DFT results

Compound	Symmetry	Case	Functional	Remark	Result
Be$_{0.25}$Mn$_{0.75}$Se	#216	configurationally random alloy	r2SCAN	-	mixing energy 32.4 meV per atom; regular-solution interaction parameter 0.346 eV per shared site; net magnetic spin moment μ$_{spin}$ 0.00 μ_B/atom; calculated density 4.47 g/cc; relative volume deviation from Vegard's law -0.2 %
Nb$_{0.25}$Hf$_{0.75}$B$_2$	#191	configurationally random alloy	r2SCAN	-	mixing energy -1.1 meV per atom; regular-solution interaction parameter -0.017 eV per shared site; calculated density 10.19 g/cc; relative volume deviation from Vegard's law -0.1 %
Ga$_{0.625}$Fe$_{0.375}$P	#216	configurationally random alloy	r2SCAN	-	mixing energy 54.0 meV per atom; regular-solution interaction parameter 0.461 eV per shared site; calculated density 4.00 g/cc; relative volume deviation from Vegard's law 5.0 %
TiHfSi (Ti fraction 0.5)	#62	configurationally random alloy	r2SCAN	-	mixing energy 20.5 meV per atom; regular-solution interaction parameter 0.164 eV per shared site; calculated density 7.38 g/cc; relative volume deviation from Vegard's law 0.6 %
(Ba$_{0.75}$Sr$_{0.25}$)$_2$Nb$_5$O$_9$	#123	configurationally random alloy	r2SCAN	-	mixing energy 0.6 meV per atom; regular-solution interaction parameter 0.026 eV per shared site; calculated density 6.71 g/cc; relative volume deviation from Vegard's law 0.0 %
Pb$_{0.867}$Ru$_{0.133}$Te	#225	configurationally random alloy	r2SCAN+rVV10	-	mixing energy 43.9 meV per atom; regular-solution interaction parameter 0.759 eV per shared site; net magnetic spin moment μ$_{spin}$ 0.00 μ_B/atom; calculated density 8.29 g/cc; relative volume deviation from Vegard's law 0.6 %
BaSrSiO4	Pnma	random alloy	r2SCAN	The cell didn't keep the structure that is given, since the atoms of one kind of site moved 0.28 Å together, so its values are those of a distorted form	mixing energy 12.6 meV per atom; regular-solution interaction parameter 0.176 eV per shared site; calculated density 5.00 g/cc; relative volume deviation from Vegard's law 0.9 %
Lu$_{0.25}$Bi$_{0.75}$VO$_4$	#88	configurationally random alloy	r2SCAN	-	mixing energy 4.7 meV per atom; regular-solution interaction parameter 0.150 eV per shared site; calculated density 7.07 g/cc; relative volume deviation from Vegard's law 0.1 %
MgMo$_{0.75}$Cr$_{0.25}$O$_4$	#12	configurationally random alloy	r2SCAN	-	mixing energy 3.5 meV per atom; regular-solution interaction parameter 0.112 eV per shared site; calculated density 3.66 g/cc; relative volume deviation from Vegard's law 0.0 %
PbTeS (S fraction 0.114)	#225	configurationally random alloy	r2SCAN+rVV10	-	mixing energy 14.2 meV per atom; regular-solution interaction parameter 0.281 eV per shared site; calculated density 8.07 g/cc; relative volume deviation from Vegard's law 0.3 %
CdSnAs1.25P0.75	I-42d	random alloy	r2SCAN+rVV10	-	mixing energy 3.0 meV per atom; regular-solution interaction parameter 0.025 eV per shared site; calculated density 5.37 g/cc; relative volume deviation from Vegard's law -0.1 %
(V$_{0.25}$Cr$_{0.75}$)$_2$O$_3$	#167	configurationally random alloy	r2SCAN+U	-	mixing energy 5.4 meV per atom; regular-solution interaction parameter 0.072 eV per shared site; calculated density 5.12 g/cc; relative volume deviation from Vegard's law 0.1 %
Fe$_{0.75}$Mn$_{0.25}$Pt	#123	configurationally random alloy	r2SCAN	One of its two starts of the spins gave no result, and may have been far lower, so its energies are only upper limits	mixing energy 40.0 meV per atom; regular-solution interaction parameter 0.426 eV per shared site; net magnetic spin moment μ$_{spin}$ 1.90 μ_B/atom; calculated density 14.66 g/cc; relative volume deviation from Vegard's law 0.7 %
Y$_{0.5}$Sc$_{0.5}$B$_2$	#191	configurationally random alloy	r2SCAN	-	mixing energy 34.6 meV per atom; regular-solution interaction parameter 0.415 eV per shared site; calculated density 4.40 g/cc; relative volume deviation from Vegard's law 0.6 %
Ta$_{0.5}$V$_{0.5}$Si$_2$	#180	configurationally random alloy	r2SCAN	-	mixing energy 22.0 meV per atom; regular-solution interaction parameter 0.265 eV per shared site; net magnetic spin moment μ$_{spin}$ 0.00 μ_B/atom; calculated density 7.05 g/cc; relative volume deviation from Vegard's law 0.7 %
Pb$_{0.943}$Cd$_{0.057}$Se	#225	configurationally random alloy	r2SCAN+rVV10	-	mixing energy 4.2 meV per atom; regular-solution interaction parameter 0.157 eV per shared site; calculated density 8.15 g/cc; relative volume deviation from Vegard's law 0.1 %
YV$_{0.125}$Al$_{0.875}$O$_3$	#62	configurationally random alloy	r2SCAN+U	-	mixing energy 5.7 meV per atom; regular-solution interaction parameter 0.262 eV per shared site; net magnetic spin moment μ$_{spin}$ 0.05 μ_B/atom; calculated density 5.37 g/cc; relative volume deviation from Vegard's law 0.2 %
BPAs (As fraction 0.754)	#216	configurationally random alloy	r2SCAN	-	mixing energy 8.4 meV per atom; regular-solution interaction parameter 0.091 eV per shared site; calculated density 4.73 g/cc; relative volume deviation from Vegard's law -0.1 %
B$_{0.867}$Ni$_{0.133}$As	#216	configurationally random alloy	r2SCAN	-	mixing energy 59.8 meV per atom; regular-solution interaction parameter 1.035 eV per shared site; calculated density 5.40 g/cc; relative volume deviation from Vegard's law -0.3 %
CaSrO (Ca fraction 0.754)	#225	configurationally random alloy	r2SCAN	-	mixing energy 25.1 meV per atom; regular-solution interaction parameter 0.270 eV per shared site; calculated density 3.85 g/cc; relative volume deviation from Vegard's law 0.4 %
NbAsP (P fraction 0.767)	#109	configurationally random alloy	r2SCAN	-	mixing energy 6.9 meV per atom; regular-solution interaction parameter 0.077 eV per shared site; calculated density 6.82 g/cc; relative volume deviation from Vegard's law 0.0 %
LuV$_{0.75}$As$_{0.25}$O$_4$	#141	configurationally random alloy	r2SCAN	-	mixing energy -0.4 meV per atom; regular-solution interaction parameter -0.012 eV per shared site; calculated density 6.45 g/cc; relative volume deviation from Vegard's law 0.0 %
ZnSn0.5Si0.5P2	I-42d	random alloy	r2SCAN	-	mixing energy 18.3 meV per atom; regular-solution interaction parameter 0.293 eV per shared site; calculated density 4.02 g/cc; relative volume deviation from Vegard's law 0.0 %
ScSe$_{0.233}$As$_{0.767}$	#225	configurationally random alloy	r2SCAN	-	mixing energy -49.9 meV per atom; regular-solution interaction parameter -0.558 eV per shared site; calculated density 4.90 g/cc; relative volume deviation from Vegard's law 0.0 %